DFT results

According to transition-state theory on optB88-vdW//r2SCAN+rVV10, the reaction CoCp2 → C10H9Co* + H* (by C-H scission; CoCp2 = bis(cyclopentadienyl)cobalt) at a full inhibitor layer of (dimethylamino)trimethylsilane (bound by SiMe3(NMe2) → SiC5H14N* + ½ H2; 1.9 per nm²) on bare Ru(0001) surface (supercell area 1.57 nm², p<sub>gas</sub> = 10 Pa) (remark: not checked against measurements; an unconfirmed saddle; the inhibitors move aside, over an unknown barrier; with estimated vibrations) has an Arrhenius activation energy of the reaction from the adsorbed state at 250 °C of 0.45 eV, a lg(k/s⁻¹) for the reaction starting from the adsorbed state, 250 °C of 7.4, a common logarithm of the rate coefficient for the reverse process (per second) at 250 °C of 6.1 and a log10 of the probability of reaction per gas-surface collision at 250 °C of -3.0. According to transition-state theory on rev-vdW-DF2//r2SCAN+rVV10, the reaction O-H* + HfCp(OMe)3 → O-Hf(OMe)3* + CpH (HfCp(OMe)3 = (cyclopentadienyl)trimethoxohafnium) at a full inhibitor layer of aniline (bound by aniline + OH* → C6H6N* + H2O; 4.2 per nm²) on amorphous HfO<sub>2</sub> surface with an OH density of 6.7 nm⁻² (supercell area 1.19 nm², p<sub>gas</sub> = 10 Pa) (remark: not checked against measurements; from a constrained structure, not a true saddle; one patch of a glass that a learned potential made; the final products' energy is unknown; with estimated vibrations) has a log10(net TOF / s⁻¹) at 150 °C, without competing reactions of -44.6, a log10(net TOF / s⁻¹) at 250 °C, without competing reactions of -37.5 and a log10(net TOF / s⁻¹) at 350 °C, without competing reactions of -32.6. At the transition-state theory on ωB97M-V//r2SCAN+rVV10 level, the reaction O-H* + AlHMe2 → O-AlHMe* + CH4 (AlHMe2 = hydridodimethylaluminium) on amorphous SiO<sub>2</sub> surface with an OH density of 4.1 nm⁻² (supercell area 1.45 nm², p<sub>gas</sub> = 10 Pa) (remark: r2SCAN+rVV10 missed its lab check on sticking probabilities; one patch of a glass that a learned potential made; the slab has a lower form) shows an Arrhenius activation energy of the reaction from the adsorbed state at 250 °C of 0.42 eV, a lg(k/s⁻¹) for the reaction starting from the adsorbed state, 250 °C of 8.4, a common logarithm of the rate coefficient for the reverse process (per second) at 250 °C of -1.1 and a log10 of the probability of reaction per gas-surface collision at 250 °C of 0.0. At the rev-vdW-DF2//r2SCAN+rVV10 level, the reaction [C5H14NSi]* + Si(OH)(OtBu)3 → OH* + [C5H14NSi]Si(OtBu)3* (Si(OH)(OtBu)3 = tris(tert-butoxy)(hydroxy)silane) at a full inhibitor layer of (dimethylamino)trimethylsilane (bound by SiMe3(NMe2) → SiC5H14N* + ½ H2; 2.0 per nm²) on bare W(110) (1.48 nm² cell) (remark: not checked against measurements; from a constrained structure, not a true saddle) shows a TS energy relative to separated reactants of 3.80 eV and a transition-state energy relative to the adsorbed state of 4.58 eV. At the r2SCAN+rVV10 level, the reaction CoCp(CO)2 → C7H4CoO2* + H* (by C-H scission; CoCp(CO)2 = dicarbonyl(cyclopentadienyl)cobalt) on bare Cu(111) surface (0.88 nm² supercell) shows a d<sub>TS</sub>(C–H) of the bond cleaved in the reaction of 1.63 angstrom, a lower bound on the saddle-point imaginary frequency of 1062 1/cm and a ΔZPE‡ relative to the separated reactants of -0.24 eV. According to ωB97M-V//r2SCAN+rVV10, the reaction Mo(cht)(CO)2* + H2 → MoH(CO)2(cht·H)* on β-Si3N4(0001) with 6.0 OH and 6.0 NH per nm², carrying the product of Mo(cht)(CO)3 → Mo(cht)(CO)2* + CO (1.50 nm² supercell) (remark: not checked against measurements; the precursor's own reaction is doubtful; the slab has a lower form) has a reaction energy to the adsorbed products, relative to the separated reactants of 0.92 eV. According to rev-vdW-DF2//r2SCAN+rVV10, the reaction O-H* + MoO2Cl2 → O-MoO2Cl* + HCl at a full inhibitor layer of butanethiol (bound by BuSH + OH* → C4H9S* + H2O; 5.7 per nm²), less one molecule per cell, on wurtzite-structure (B4) CoO(0001) with 5.7 bridging OH per nm², standing in for the native oxide of cobalt (1.40 nm² supercell) (remark: not checked against measurements; this method nearly closes the oxide's gap) has a reaction energy including product desorption, relative to the separated reactants of -0.18 eV. At the transition-state theory on rev-vdW-DF2//r2SCAN+rVV10 level, the reaction Ru(tmm)(CO)3 → Ru(tmm)(CO)2* + CO* (Ru(tmm)(CO)3 = tricarbonyl(trimethylenemethane)ruthenium) at a full inhibitor layer of ethanol (bound by EtOH → C2H5O* + ½ H2; 5.4 per nm²), less one molecule per cell, on bare Co(0001) surface (supercell area 1.47 nm², p<sub>gas</sub> = 10 Pa) (remark: not checked against measurements; from a constrained structure, not a true saddle; the product can fall back, so it assumes a further step that takes 1 s; the reference layer relaxed to a lower form; the top may be a constrained point on the way into the layer; with estimated vibrations) shows a log10(net TOF / s⁻¹) at 150 °C, without competing reactions of -11.1. According to transition-state theory on r2SCAN+rVV10, GaCl3 adsorbed on a full inhibitor layer of butanethiol (bound by BuSH → C4H9S* + ½ H2; 5.6 per nm²), less one molecule per cell, on bare TiN(100) slab (1.78 nm² supercell) (remark: not checked against measurements; the reference layer relaxed to a lower form; with estimated vibrations) has an Arrhenius activation energy E<sub>a</sub>,des for desorption of the intact molecule, T = 250 °C of 0.41 eV, a log10 of the pre-exponential for desorption of the adsorbed molecule without reaction, in s⁻¹, at 250 °C of 16.2, a log10 of the rate constant for non-dissociative desorption in s⁻¹ at 150 °C of 11.3, a log10 of the rate constant for non-dissociative desorption in s⁻¹ at 250 °C of 12.3 and a log10 of the rate constant for non-dissociative desorption in s⁻¹ at 350 °C of 12.9. At the HSE06-D3(BJ)//r2SCAN+rVV10 level, Mo(CO)6 adsorbed on Si(110), with one H on each top Si atom (1.25 nm² cell) (remark: not checked against measurements) shows a ΔE<sub>ads</sub> for the molecularly adsorbed state (negative = stable) of -0.42 eV. According to r2SCAN+rVV10, the reaction MoO2(acac)2 → C10H13MoO6* + H* (by C-H scission, with the H going to the surface's N; MoO2(acac)2 = bis(acetylacetonato)dioxomolybdenum) on bare cubic TaN(100), distorted (1.54 nm² cell) (remark: crowded by its periodic images; other bonds change too; the ideal slab's distortion is peculiar to this cell) has a Bader charge on the reacting Ta atom in the transition state of 1.95 e, a Bader charge on the reacting N atom in the transition state of -1.74 e, a Bader charge on the reacting C atom in the transition state of -0.37 e and a Bader charge on the reacting H atom in the transition state of 0.35 e. According to transition-state theory on HSE06-D3(BJ)//r2SCAN+rVV10, tricarbonyl(2,3-dimethylbutadiene)ruthenium adsorbed on a-Al<sub>2</sub>O<sub>3</sub> (F coverage: 7.2 nm⁻²) (supercell area 1.11 nm², p<sub>gas</sub> = 10 Pa) (remark: not checked against measurements; one patch of a glass that a learned potential made; the slab has a lower form) has a lg θ<sub>eq</sub> for molecular adsorption at 250 °C, with no reactions considered of -3.5. At the optB88-vdW//r2SCAN+rVV10 level, the reaction Ru(tmm)(CO)3 → C7H5O3Ru* + H* (by C-H scission; Ru(tmm)(CO)3 = tricarbonyl(trimethylenemethane)ruthenium) at a full inhibitor layer of acetic acid (bound by AcOH → C2H3O2* + ½ H2; 7.2 per nm²), less one molecule per cell, on bare Pt(111) surface (1.67 nm² supercell) (remark: not checked against measurements; the top may be a constrained point on the way into the layer) shows a TS energy relative to separated reactants of 1.86 eV and a transition-state energy difference between the inhibited and uninhibited surfaces (inhibited − uninhibited, each at its best site) of 4.07 eV. At the transition-state theory on optB88-vdW//r2SCAN+rVV10 level, HfCl4 adsorbed on a full inhibitor layer of acetic acid (bound by AcOH + OH* → C2H3O2* + H2O; 4.5 per nm²), less one molecule per cell, on hydroxylated monoclinic ZrO<sub>2</sub> (-111) surface with a bridging OH density of 4.5 nm⁻² (supercell area 1.33 nm², p<sub>gas</sub> = 10 Pa) (remark: not checked against measurements; with estimated vibrations) shows a lg θ<sub>eq</sub> for molecular adsorption at 250 °C, with no reactions considered of 0.0.